crystal & symmetry & case & method & remark & result & experimental value \\
\hline
ordered Ge$_{0.8}$Si$_{0.2}$C & R3m & - & HSE06 & - & density of states within about 0.2 eV of the Fermi level 0.128 states/eV per atom & - \\
TaW$_2$Pt & Fm-3m & - & r²SCAN & - & density of states within about 0.2 eV of the Fermi level 1.214 states/eV per atom; mean Fermi velocity 2.645 10⁵ m/s & - \\
platinum (Pt) & Fm-3m & - & rev-vdW-DF2 & - & density of states within about 0.2 eV of the Fermi level 1.838 states/eV per atom; mean Fermi velocity 4.223 10⁵ m/s; shear modulus (Hill average) 62.14 GPa; Young's modulus (Hill average) 172.8 GPa; elastic constant C11 326.8 GPa; elastic constant C12 230.9 GPa & shear modulus 60.9 GPa (fcc), Young's modulus 168 GPa (fcc), C11 346.7 GPa (fcc, 298 K), C12 251 GPa (fcc) \\
TaV$_2$ & Fd-3m & fixed TaMo$_2$ cell & HLE17 & - & density of states within about 0.2 eV of the Fermi level 1.665 states/eV per atom & - \\
MgLa$_2$NiIn & P4/mmm & sheared by +1.5% between the [110] and [001] axes & r²SCAN & - & density of states within about 0.2 eV of the Fermi level 0.777 states/eV per atom; energy relative to the unstrained cell 0.467 meV/atom; shear stress 0.352 GPa & - \\
Pt7Pb & Fm-3m & -1% biaxial strain in the (110) plane & r²SCAN & doubtful: the average over energy may be far from the value at the Fermi level itself, and can even change the other way & density of states within about 0.2 eV of the Fermi level 1.091 states/eV per atom & - \\
B2 VRu & Pm-3m & - & BEEF-vdW & - & density of states within about 0.2 eV of the Fermi level 1.770 states/eV per atom; mean Fermi velocity 2.808 10⁵ m/s; shear modulus (Hill average) 78.38 GPa; Young's modulus (Hill average) 212.6 GPa; elastic constant C11 319.1 GPa; elastic constant C12 210.2 GPa & - \\
Au$_2$Nb$_2$SeS$_5$ & Cm & - & MS-B86bl & - & density of states within about 0.2 eV of the Fermi level 0.045 states/eV per atom & - \\